First-principles data

At the r2SCAN level, Mn substituting for Rh at the Σ5 (310)[001] symmetric tilt grain boundary in RhAl with the CsCl structure (solute at the most compressed Rh site of the GB, 1 atom per 0.84 nm²) (remark: not checked against measurements) shows a segregation energy from a substitutional site in bulk RhAl (negative if bound) of 0.13 eV.